Compound & Symmetry & Case & Theory & Remark & Result \\
\hline
Pt₂TiSe₅Te & Cm & under an applied pressure of 6 GPa & HSE06+D3(BJ) & - & calculated energy gap 0.00 eV \\
ordered PbGe₀.₅Sn₀.₅ & R3̄m & - & TM & doubtful: it includes the strain energy of another functional's geometry & formation energy 0.31 eV per atom \\